* ordered Sc0.25Ga0.5Al0.25N (Cm, No. 8): PBE ρ_calc 4.553 g/cm^3, mean nearest-neighbour (NN) spacing 1.952 Å, a 11.90 Å, unit-cell edge length b 3.273 Å, length of lattice vector c 5.666 Å, lattice parameter β (conventional cell) 117.9 degrees
* CoAl2 (I4/mmm): PBE ρ_calc 4.848 g/cm^3, mean nearest-neighbour (NN) spacing 2.506 Å, a 3.044 Å, length of lattice vector c 8.346 Å, mean bond length between the Co site and its 10 nearest neighbours 2.583 Å
* pyrite-type FeTe2: PBEsol ρ_calc 8.761 g/cm^3, mean nearest-neighbour (NN) spacing 2.548 Å, a 6.178 Å, mean bond length between the Te site and its 4 nearest neighbours 2.621 Å [measured: a = 6.293 Å (pyrite); FeTe2 (frohbergite, Pnnm): density 8.057 g/cm³ (calculated from X-ray cell)]
* vacancy-ordered double perovskite Rb2PtCl6: PBEsol ρ_calc 3.981 g/cm^3, mean nearest-neighbour (NN) spacing 2.581 Å, a 9.884 Å, mean bond length between the Rb site and its 12 nearest neighbours 3.498 Å [measured: density 3.94 g/cm³ (290.65 K), a = 9.9 Å (K2PtCl6 type (J1_1))]
* NiAg2 (Immm, No. 71): r2SCAN ρ_calc 10.18 g/cm^3, mean nearest-neighbour (NN) spacing 2.706 Å, a 2.797 Å, unit-cell edge length b 3.739 Å, length of lattice vector c 8.562 Å, mean bond length between the Ag site and its 12 nearest neighbours 2.772 Å
* BiGaN2 (R-3m): PBEsol ρ_calc 9.883 g/cm^3, mean nearest-neighbour (NN) spacing 2.275 Å, a 3.291 Å, length of lattice vector c 16.48 Å, mean bond length between the Bi site and its 6 nearest neighbours 2.515 Å
* SnO2 (P3121, No. 152): PBE ρ_calc 4.520 g/cm^3, mean nearest-neighbour (NN) spacing 1.968 Å, a 5.482 Å, length of lattice vector c 6.383 Å, minimum Sn–neighbor distance d_min 1.968 Å [measured: SnO2 (cassiterite (rutile type), P42/mnm): density 6.8 g/cm³]
* TiPd5 (F-43m, No. 216): PBE ρ_calc 9.944 g/cm^3, mean nearest-neighbour (NN) spacing 2.724 Å, a 7.290 Å, mean bond length between the Ti site and its 16 nearest neighbours 3.056 Å